First-principles data

When tetragonal KZn4As3 in P4/mmm is calculated with PET-OMAD-S (machine-learned potential), the softest optical mode frequency at q = 0 (negative if unstable) is 35.73 cm⁻¹.
When 1T-titanium(IV) selenide (at 3 GPa) is calculated with optB88-vdW, the softest optical mode frequency at q = 0 (negative if unstable) is 142.1 cm⁻¹.
When orthorhombic InGa3As4 in Amm2 is calculated with DFT (PBEsol), the softest optical mode frequency at q = 0 (negative if unstable) is 43.05 cm⁻¹.
We ran PET-MAD-S 1.6 (machine-learned potential) on orthorhombic In4PSb3 in Pmm2 and found that its softest optical mode frequency at q = 0 (negative if unstable) is 42.69 cm⁻¹.
When trigonal SrMg2As2 in P-3m1 (on the lattice of CaMg2As2) is calculated with DFT (PBE), the softest optical mode frequency at q = 0 (negative if unstable) is 112.1 cm⁻¹, the ⟨ε∞⟩ is 8.794 and the isotropically averaged refractive index n(λ → ∞) is 2.966.
We ran DFT (PBE) on cubic KAgSiF6 in F-43m and found that its softest optical mode frequency at q = 0 (negative if unstable) is -38.65 cm⁻¹, its ⟨ε∞⟩ is 2.030, its isotropically averaged refractive index n(λ → ∞) is 1.425 and its birefringence Δn (ne − no) is 0.000.
We ran DFT-LDA on trigonal ZrSe2 (zirconium(IV) selenide) in P-3m1 and found that its softest optical mode frequency at q = 0 (negative if unstable) is 119.4 cm⁻¹.
We ran CHGNet 0.3.0 (machine-learned potential) on cubic Cs2SiF6 (caesium hexafluorosilicate) in Fm-3m (at 10 GPa) and found that its softest optical mode frequency at q = 0 (negative if unstable) is 94.70 cm⁻¹.
When orthorhombic SiGe in Pmma (-2% biaxial strain in the (010) plane) is calculated with GFN1-xTB (tight binding), the softest optical mode frequency at q = 0 (negative if unstable) is 77.87 cm⁻¹.
When trigonal MgGeNSb in P3m1 is calculated with r2SCAN meta-GGA, the softest optical mode frequency at q = 0 (negative if unstable) is 109.5 cm⁻¹.
We ran rev-vdW-DF2 on SnMoS2Se2 in P-6m2 (+1% biaxial strain in the (0001) plane) and found that its softest optical mode frequency at q = 0 (negative if unstable) is -42.51 cm⁻¹.
We ran SevenNet-0 (machine-learned potential) on trigonal NiMo2 in P-3m1 and found that its softest optical mode frequency at q = 0 (negative if unstable) is 53.34 cm⁻¹.
We ran PET-OMAD-S (machine-learned potential) on Sn2GePb2 in Imm2 and found that its softest optical mode frequency at q = 0 (negative if unstable) is 19.02 cm⁻¹.
When NiCoF2Cl2 in Cmmm is calculated with MACE-MPA-0 (machine-learned potential), the softest optical mode frequency at q = 0 (negative if unstable) is 112.6 cm⁻¹.
When rhombohedral InBPAs in R3m is calculated with DFT-LDA, the softest optical mode frequency at q = 0 (negative if unstable) is 43.21 cm⁻¹.
We ran SevenNet-l3i5 (machine-learned potential) on tetragonal BaSrHfSnO6 in I-4 and found that its softest optical mode frequency at q = 0 (negative if unstable) is -40.10 cm⁻¹.